First-principles data

With r²SCAN, we obtain for TiNi₃Si₂ (P6/mmm, #191) a density ρ of 6.31 g cm⁻³, an E_coh of 5.22 eV atom⁻¹ and a density of states at the Fermi level of 0.43 per eV per atom. Calculations on Cu₂HfTe₃ (C2/m, #12) with r²SCAN yield a density ρ of 7.59 g cm⁻³, an E_hull (compound itself excluded from the hull) of -31 meV/atom and an E_coh of 4.05 eV atom⁻¹. Experiment gives LiIO3 (α, hexagonal, P63) a density of 4.5 g/cm³ (293 K). Calculations on LiIO3 (R-3) with r2SCAN+rVV10 yield a density ρ of 4.42 g cm⁻³ and an E_coh of 3.29 eV atom⁻¹. Calculations on RbAg₂PS₄ (I4̄2m, #121) with r2SCAN+rVV10 yield a density ρ of 4.20 g cm⁻³, an E_hull (compound itself excluded from the hull) of -15 meV/atom and an E_coh of 3.47 eV atom⁻¹. Calculations on KNaWO2F4 (P4/nmm) with r²SCAN yield a density ρ of 3.98 g cm⁻³ and an E_coh of 4.83 eV atom⁻¹. With r2SCAN+rVV10, we obtain for ScCr₂O₃Cl₃ (Pmmn, #59) a density ρ of 3.36 g cm⁻³, an E_hull (compound itself excluded from the hull) of 48 meV/atom and an E_coh of 5.15 eV atom⁻¹. With r2SCAN+rVV10, we obtain for Cs₂RbInCl₆ (P1, #1) a density ρ of 3.28 g cm⁻³ and an E_coh of 3.30 eV atom⁻¹. With r²SCAN, we obtain for YRhIr (Cmcm, #63) (treated as non-magnetic) a density ρ of 12.01 g cm⁻³, an E_coh of 6.37 eV atom⁻¹ and a density of states at the Fermi level of 0.32 per eV per atom. With r²SCAN, we obtain for KNa₂VO₄ (Cmcm, #63) a density ρ of 2.63 g cm⁻³, an E_hull (compound itself excluded from the hull) of 9 meV/atom and an E_coh of 4.73 eV atom⁻¹. With r2SCAN+rVV10, we obtain for Cs₂GaSbBr₆ (Fm3̄m, #225) a density ρ of 4.34 g cm⁻³, an E_hull (compound itself excluded from the hull) of 112 meV/atom and an E_coh of 2.89 eV atom⁻¹. Calculations on Li₂HgO₂ (I4/mmm, #139) with r²SCAN yield a density ρ of 5.86 g cm⁻³ and an E_coh of 3.34 eV atom⁻¹. Calculations on Rb₂HgTe (Fm3̄m, #225) with r²SCAN yield a density ρ of 5.17 g cm⁻³, an E_hull (compound itself excluded from the hull) of 7 meV/atom and an E_coh of 1.96 eV atom⁻¹.